Simulation summary

LaCoSiN [P4/nmm, #129] / r²SCAN / magnitude of e²qQ/h at the N site: 0.098 MHz / highest N NQR frequency: 0.073 MHz
U3Co3Sb4 [I-43d, #220] / r²SCAN / U-6d N(EF) per eV per U atom: 0.10 / U-5f N(EF) per eV per U atom: 0.75 / Co-3d N(EF) per eV per Co atom: 0.26 / Sb-5s N(EF) per eV per Sb atom: 0.003 / Sb-5p N(EF) per eV per Sb atom: 0.051
melilite-type Ba2FeGe2O7 / r2SCAN+U shifted to the HSE06 gap / theoretical energy difference ΔE (absorption onset minus band gap): 1.41 eV / direct-transition absorption onset at α = 10 × 10⁴ cm⁻¹: 5.80 eV / direct contribution to the absorption coefficient at 589 nm: 0.00 per μm / ideal solar cell efficiency for a 0.5 μm thick absorber with direct absorption only: 2.3 %
Y5PdAl4 [P4/mmm, #123] / r²SCAN / hyperbolic window width: 0.00 eV / ⟨ε2^inter⟩ (800–2500 nm): 30
AgAuSb4 [P21/c] / r2SCAN+rVV10 / 4d-projected electron count per Ag site in the occupied bands: 9.7 / EF-referenced center of mass of the occupied Ag 4d partial DOS: -5.54 eV / 5d-projected electron count per Au site in the occupied bands: 9.5 / EF-referenced center of mass of the occupied Au 5d partial DOS: -5.50 eV / 5s-projected electron count per Sb site in the occupied bands: 1.8 / EF-referenced center of mass of the occupied Sb 5s partial DOS: -9.27 eV
C2H18CdN2O12S2 [P-1, #2] / r2SCAN+rVV10 / effective mass of electrons: 0.84 m_e
SrAlH5 [Pbcm] / r²SCAN / bulk modulus: 45 GPa
TmYO2(OH)2 [Pm, #6] / HSE06 (remark: 4f levels left out) / theoretical smallest valence-to-conduction band separation at the same k-point: 5.81 eV
Ti3PtC [Cmcm, #63] / r²SCAN / real part of the relative permittivity at 633 nm: -0.99 / imaginary permittivity ε″ at 633 nm: 20
Tl3Bi3NpS8 [R-3m, #166] / r2SCAN+rVV10 shifted to the HSE06 gap / theoretical energy difference ΔE (absorption onset minus band gap): 0.49 eV / direct-transition absorption onset at α = 10 × 10⁴ cm⁻¹: 2.49 eV / direct contribution to the absorption coefficient at 589 nm: 3.6 per μm / ideal solar cell efficiency for a 0.5 μm thick absorber with direct absorption only: 20.2 %
Ac2FeIrO8 [P-1, #2] / r2SCAN+U shifted to the HSE06 gap / refractive index at 589 nm in a direction 17° from the a axis: 1.93 / RI (λ = 589 nm, close to the ac-plane normal): 2.87 / refractive index (589 nm, 16° from c): 4.09
Ce2W2N5H [Amm2] / r²SCAN / average QTAIM charge of Ce: 1.94 e / average QTAIM charge of W: 2.27 e / average QTAIM charge of N: -1.57 e / average QTAIM charge of H: -0.59 e